{"formula": "Fe2Pd9In", "sg": "P4/mmm", "xc": "r²SCAN + SOC", "magnetic anisotropy constant [MJ/m³]": -0.21, "magnetic anisotropy energy [meV per magnetic atom]": -0.11}
{"formula": "LaFe5Ga7", "sg": "Imm2", "xc": "r²SCAN + SOC", "magnetic anisotropy constant [MJ/m³]": 0.094, "magnetic anisotropy energy [meV per magnetic atom]": 0.023}